{"formula": "double perovskite Sr2NiIrO6", "sg": "P21/c", "xc": "r²SCAN+U", "shear modulus μ [GPa]": 62, "elastic modulus (E) [GPa]": 163}